r2SCAN+rVV10 gives rhombohedral Ga2In2PSb3 (R3m, rhombohedral) a density of states within about 0.2 eV of the Fermi level of 0.025 states/eV per atom.

DFT-LDA gives trigonal RuNb2 (P-3m1, trigonal) (under an applied pressure of 4 GPa) a density of states within about 0.2 eV of the Fermi level of 0.492 states/eV per atom.